{"formula": "Pt3 V5", "sg": "P-4m2, tetragonal", "xc": "HSE06", "formation energy from the elements [eV atom⁻¹]": -0.51}
{"formula": "S4 Sn1 Zr1", "sg": "P3m1, trigonal", "case": "superlattice period 1 + 1", "xc": "rev-vdW-DF2", "cell volume per atom [Å3/atom]": 22.9}
{"formula": "Co3 Mn1 Ni3 Pt3 W2", "sg": "P-1, triclinic", "xc": "r2SCAN", "average distance from W to its 12 nearest neighbors [angstrom]": 2.624}
{"formula": "Au1 La2 Sb1", "sg": "P4/mmm, tetragonal", "xc": "PET-OMat-S (machine-learned potential)", "G_VRH [GPa]": 17.22, "Hill-averaged Young's modulus [GPa]": 46.99, "elastic modulus C11 [GPa]": 79.30, "elastic modulus C12 [GPa]": 49.67, "elastic modulus C13 [GPa]": 39.64, "elastic modulus C33 [GPa]": 104.2}
{"formula": "B1 InN", "xc": "MACE-MPA-0 (machine-learned potential)", "Γ-point frequency of the computational cell's topmost phonon branch [cm-1]": 437.0}
{"formula": "Ag4 Al3 Ga1 Sc4", "sg": "Imm2, orthorhombic", "xc": "r2SCAN", "cell volume per atom [Å3/atom]": 18.7}
{"formula": "As1 Ni2", "sg": "P4/nmm, tetragonal", "xc": "r2SCAN", "(ρλ)_c [10⁻¹⁶ Ω m²]": 9.034}
{"formula": "Fe1 In2 Zr6", "sg": "P-62m, hexagonal", "xc": "SevenNet-l3i5 (machine-learned potential)", "formation energy from the elements [eV atom⁻¹]": -0.25}
{"formula": "Al3 Cu1 Ga2 Mg3", "sg": "P-62m, hexagonal", "xc": "WC", "mean density of states in a window of roughly ±0.2 eV centred on E_F [states/eV per atom]": 0.307}
{"formula": "La3 S6 Sc1", "sg": "P3m1, trigonal", "xc": "HSE06", "calculated band-gap energy [eV]": 2.81}
{"formula": "TiPdZnIn", "sg": "F-43m", "xc": "PET-OMat-S (machine-learned potential)", "lowest q = 0 optical phonon frequency ν_opt (minus sign if imaginary) [cm-1]": 110.2}
{"formula": "Zr3RhSi3Ge2", "sg": "P-62m", "xc": "PBEsol+DMFT", "largest long-lived d-shell local moment in the paramagnetic state [Bohr magnetons]": 0.043, "largest instantaneous d-shell moment m_inst [Bohr magnetons]": 1.161, "quasiparticle mass renormalization": 1.010}
{"formula": "Ni2 Pb1 Pt1", "sg": "I-4m2, tetragonal", "xc": "MACE-MPA-0 (machine-learned potential)", "G_VRH [GPa]": 28.20, "Hill-averaged Young's modulus [GPa]": 79.38, "elastic modulus C11 [GPa]": 167.7, "elastic modulus C12 [GPa]": 138.3, "elastic modulus C13 [GPa]": 122.5, "elastic modulus C33 [GPa]": 183.2}
{"formula": "CdB2C2", "sg": "Pnnm", "xc": "HSE06", "remark": "doubtful: it includes the strain energy of another functional's geometry", "formation energy from the elements [eV atom⁻¹]": 0.26}
{"formula": "Ca1 Cl1 O1", "sg": "C2/m, monoclinic", "xc": "MN15-L", "remark": "doubtful", "m_h* (harmonic average over directions) [mₑ]": 2.673}
{"formula": "Lu2 Mg1 O6 Ti1", "sg": "R-3, rhombohedral", "xc": "PBEsol", "static k value": 27.9}